Zn2SnSiO6 (R3, #146), (0001) in-plane biaxial strain of -2.4% by r2SCAN → total energy per atom referenced to zero strain 17.43 meV atom⁻¹, mean in-plane stress (negative in compression) -11.78 GPa
BaSrHfNbO6 (F-43m) by r2SCAN → DOS near EF (about ±0.2 eV) 0.225 states/eV per atom